DFT results

PtSbAs (P213) by r²SCAN => cell volume per atom 20.4 Å³ per atom
ordered VMoSi3.5Ge0.5 (Cm) by BEEF-vdW => cell volume per atom 13.4 Å³ per atom
CoNi2Se4 (C2/m) by PET-MAD-S 1.6 (machine-learned potential) => cell volume per atom 16.3 Å³ per atom
Mg13Mn (C2/m) by GGA-PBEsol (remark: not the ground state) => cell volume per atom 21.7 Å³ per atom
InGaSSe2 (R3m) by vdW-DF2 => cell volume per atom 27.9 Å³ per atom
LaCu2Si2 (Fmmm) by MACE-MPA-0 (machine-learned potential) => cell volume per atom 17.3 Å³ per atom
Co8NiPt2 (Cm) by GGA-PBEsol => cell volume per atom 11.4 Å³ per atom
Cs2CaCl2IBr (Cmcm) by GGA-PBEsol => cell volume per atom 38.0 Å³ per atom